{"formula": "ZrN", "sg": "P6₃/mmc", "case": "neutral nitrogen vacancy, 36-atom cell, Zr-rich", "xc": "PET-OMat-S (machine-learned potential)", "formation energy [eV]": -0.11}
{"formula": "PbCdNa₂", "sg": "F4̄3m", "case": "neutral lead-on-cadmium antisite, 32-atom cell, from the pure elements", "xc": "PBE+D3(BJ)", "remark": "doubtful: it includes the strain energy of another functional's geometry", "formation energy [eV]": 0.44}
{"formula": "ordered W₀.₅Mo₀.₅S₀.₅Se₁.₅", "sg": "P3m1", "case": "neutral molybdenum vacancy, 24-atom cell, from the pure elements", "xc": "DFT (PBE)", "remark": "doubtful: it includes the strain energy of another functional's geometry", "formation energy [eV]": 5.52}
{"formula": "BiSb₃Te₆", "sg": "Cm", "case": "neutral tellurium vacancy (site 2 of 6), 30-atom cell, from the pure elements", "xc": "revPBE", "remark": "doubtful: it includes the strain energy of another functional's geometry", "formation energy [eV]": 1.14}
{"formula": "MgZn3O4", "sg": "R3m", "case": "neutral Zn vacancy (site 3 of 3), 32-atom cell, from the pure elements", "xc": "PET-OMat-S (machine-learned potential)", "formation energy [eV]": 5.40}
{"formula": "YNbO4", "sg": "P2/c", "case": "neutral Y-on-Nb antisite, 24-atom cell, from the pure elements", "xc": "r2SCAN+D3(BJ)", "remark": "doubtful: it includes the strain energy of another functional's geometry", "formation energy [eV]": 4.24}
{"formula": "Nb₄C₂PS", "sg": "P6̄m2", "case": "neutral carbon vacancy, under +2.4% of biaxial strain in the (0001) plane, 32-atom cell, from the pure elements", "xc": "PET-MAD-S 1.6 (machine-learned potential)", "formation energy [eV]": 1.50}
{"formula": "HfZrGe2S2", "sg": "P4mm", "case": "neutral Hf vacancy, 24-atom cell, from the pure elements", "xc": "TPSS", "remark": "doubtful: it includes the strain energy of another functional's geometry", "formation energy [eV]": 3.27}
{"formula": "cuprite (Cu₂O)", "case": "neutral oxygen vacancy, 48-atom cell, O-rich", "xc": "revPBE", "formation energy [eV]": 1.84}
{"formula": "LiHg3", "sg": "P63/mmc", "case": "neutral Li vacancy, under +1.2% of biaxial strain in the (0001) plane, 24-atom cell, Hg-rich", "xc": "PBE+D3", "remark": "doubtful: it includes the strain energy of another functional's geometry", "formation energy [eV]": 0.40}
{"formula": "ordered Sn₀.₅Ge₀.₅O₂", "sg": "P3̄m1", "case": "neutral tin vacancy, 24-atom cell, from the pure elements", "xc": "rVV10", "formation energy [eV]": 9.44}
{"formula": "GeSi2N4", "sg": "P21/m", "case": "neutral Si vacancy (site 1 of 2), 28-atom cell, from the pure elements", "xc": "PET-OMat-S (machine-learned potential)", "formation energy [eV]": 11.21}